Calculated properties

Task: estimate the a mean-field microkinetic model on rev-vdW-DF2 (worse than guessing on published processes) result for AB-type thermal ALD of Ni₂Si (A = Ni(CO)₄, B = SiH₃Cl) on the Ni-terminated δ-Ni₂Si(100) surface in the b < a < c cell setting (doses: 10 Pa for 2 s then 100 Pa for 10 s, with 5 s purges) (remark: this model missed its lab check; growth from the precursor alone may be false; the model has no sink for the precursor's carbon, so any that stays limits growth; saturation is unsure, as dense layers rebuild the surface; unlimited, CVD-like growth from an endless supply of gas, off the film's composition, with solid C favoured).
Answer: net Ni growth per cycle at 400 °C 160000 atoms/nm² and net Si growth per cycle at 400 °C 310000 atoms/nm²

Q: What does CCSD(T)//ωB97X-D3(BJ) give for gaseous MgHEt (name: ethylhydridomagnesium) (remark: not checked against measurements)?
A: The VIE is 8.65 eV and the adiabatic ionization potential is 8.03 eV.

Task: estimate the transition-state theory on HSE06-D3(BJ)//r²SCAN+rVV10 result for the reaction SiH2Cl2(g) → SiHCl2* + H* (dissociative adsorption) at the two atoms of one dimer (bare Si and bare Si) on clean Si₀.₇₅Ge₀.₂₅(001)-(2×1) (2.41 nm² supercell) (remark: r2SCAN+rVV10 missed its lab check on barriers; one random arrangement of the alloy).
Answer: log10 k_ads→TS (k in s⁻¹) at 800 °C 10.5 and log10 k_ads→TS (k in s⁻¹) at 1000 °C 10.6

Task: estimate the r²SCAN+rVV10 with HSE06 band edges result for Hf_B in h-boron nitride (dopant-favourable growth limit, (Δμ_Hf, Δμ_B) = (-2.45, -1.24) eV with respect to the elements) (remark: not converged with the cell's size; not checked against measurements).
Answer: E_form at the VBM (q = +1) 1.81 eV, E_form at the VBM (q = 0) 5.67 eV, E_form at the VBM (q = -1) 10.35 eV, E_form at the VBM (q = -2) 15.99 eV and ΔH_f (E_F = E_VBM + E_g/2) 4.57 eV